Calculated properties

Within r²SCAN, a neutral Rh-on-Ga antisite defect (RhGa) in RhPt2Ga2 in P-3m1 (calculated in a cell of 45 atoms) is found to have a mean outward relaxation of the nearest neighbours around the defect of 0.041 Å and a maximum host-atom displacement of 0.082 Å. A neutral Nb-on-Au antisite defect (Nb_Au) in Nb2VAu2 in I4/mmm (calculated in a cell of 25 atoms) was studied in r²SCAN, where its mean outward relaxation of the nearest neighbours around the defect equals -0.002 Å and its maximum host-atom displacement equals 0.086 Å. A neutral Ga-on-In antisite defect (GaIn) in Au2InGa2 in P6_3/mmc (calculated in a cell of 30 atoms) was studied in r²SCAN, where its mean outward relaxation of the nearest neighbours around the defect equals -0.100 Å and its maximum host-atom displacement equals 0.102 Å. Within r²SCAN, a neutral missing Zr atom (VZr) (site 4 of 4) in ordered Zr0.625Ti0.375N in Cmm2 (calculated in a cell of 32 atoms) is found to have a mean outward relaxation of the nearest neighbours around the defect of 0.071 Å and a maximum host-atom displacement of 0.134 Å. Within r²SCAN, a neutral Se vacancy (next to 1 Be and 3 Zn) in Be2CdZn2Se5 in R3m (40-atom cell) is found to have a mean outward relaxation of the nearest neighbours around the defect of -0.247 Å and a maximum host-atom displacement of 0.456 Å. A neutral In vacancy (site 2 of 2) in MnPt12In3 in P4/mmm (32-atom cell) was studied in GGA-PBEsol, where its mean outward relaxation of the nearest neighbours around the defect equals -0.062 Å and its maximum host-atom displacement equals 0.110 Å. A neutral missing O atom (VO) in NpOSe in P4/nmm (calculated in a cell of 24 atoms) was studied in GGA-PBEsol, where its mean outward relaxation of the nearest neighbours around the defect equals 0.099 Å and its maximum host-atom displacement equals 0.111 Å. A neutral missing N atom (VN) (site 2 of 8) in YSc4In3N8 in Pm (calculated in a cell of 32 atoms) was studied in r²SCAN, where its mean outward relaxation of the nearest neighbours around the defect equals 0.022 Å and its maximum host-atom displacement equals 0.413 Å.